First-principles data

| Formula | Space group | Method | Result |
|---|---|---|---|
| Fe3Al3Te4O4 | R3m | PBEsol | average DOS within approximately ±0.4 eV of the Fermi level 0.514 states/eV per atom; spin polarization near the Fermi level -38.45 %; maximum local spin moment 3.084 μB |
| HfMo2C2Si | P3m1 | PBE | cell volume per atom 13 Å³/atom |